DFT results

Task: estimate the SCAN+rVV10 result for neutral V_Se (site 2 of 2) in ordered In₀.₅Al₀.₅Se in R3m, no. 160 (28-atom cell).
Answer: theoretical width of the largest electronic gap close to EF 0.246 eV and theoretical gap between the highest occupied and lowest unoccupied levels 0.000 eV

Task: estimate the DFT-LDA result for Ni₃CuBa₂P₈ in P4̄m2, no. 115 (remark: doubtful: it includes the strain energy of another functional's geometry).
Answer: energy of mixing ΔE_mix (reference states: BaNi₂P₄ and BaCu₂P₄, both in space group I4/mmm) -3.994 meV/atom